hydroxylated (101) face of α-cristobalite SiO2 with 4.9 OH nm⁻² present as single silanols, band of the bend of OH bonded to Si (mixed with the Si-O stretch of OH bonded to Si; motion of the slab's own bonds; 3 modes per cell) at the reacting site after the step O-SiMe3* + AlMe3 → O-AlMe2* + SiMe4 (earlier: SiMe3(NMe2) binds at O-H and loses NMe2 as HNMe2), simulation cell of 1.6 nm² | DFT (PBEsol) (remark: such values missed their lab check in r2SCAN+rVV10; the product may have lower forms) | intensity-weighted average harmonic wavenumber 879 cm-1